Computed values

bare (110) face of tungsten, inhibitor layer of pentanenitrile (bound by BuCN → C5H8N* + ½ H2), 1.48 nm² cell | r2SCAN+rVV10 (remark: this method missed its lab check on layers' densities and losses) | θ<sub>sat</sub>, until sites run out or further molecules gain over 2.0 eV less than the first: 2.7 molecules per nm²
pristine NiO(100) surface, top Ni atom (originally bonded to 5 O) carrying 1 Me2amd (the surface has 1 H on its O atoms; Me2amd = N,N'-dimethylacetamidinate), 1.38 nm² cell | r2SCAN+rVV10 | Bader charge on Ni: 1.24 e | total Bader charge of the ligands: -0.58 e | outward atomic displacement of Ni: 0.13 Å | d<sub>min</sub>(Ni–surface): 2.05 Å | residual coordination number of the Ni atom to the surface: 4
t-Hf<sub>0.5</sub>Zr<sub>0.5</sub>O<sub>2</sub>:Zn (P42/nmc) with 3.12% Zn on the cation sublattice and 1.56% charge-compensating V_O on the O sublattice, clamped to the polar phase's (001) plane at -2% biaxial strain, in its own lowest orientation, one quasi-random Zr16Hf15ZnO63 cell | DFT (PBEsol) (remark: the same calculation in r2SCAN+rVV10 missed its lab check; functionals disagree widely) | mean static dielectric constant at fixed strain: 51.6 | static ε<sub>r</sub> normal to the film (constant strain, C<sub>4</sub> axis along the film normal): 20.1 | lowest eigenvalue of the clamped static dielectric tensor: 20.1 | intermediate principal component of the static permittivity tensor (clamped): 56.4 | highest principal component of the static clamped-strain permittivity: 78.2
cubic molybdenum (space group No. 229), suspended 1.26 nm diameter [100]-oriented nanowire, 25 atoms per repeat | DFT (r2SCAN) | Fermi-level DOS per atom: 0.976 states/(eV atom)